1. reaction Ir(CH2CHCHCH2)(Cp)* → Ir(CH2CHCCH2)(Cp)* + H* on Ir(211) precovered with 7.7 CO per nm², cell cross-section 1.82 nm^2: RPBE//rev-vdW-DF2 (remark: the reactant is unbound in this method, so this means little) ETS − EIS, with the adsorbed reactant as initial state 0.84 eV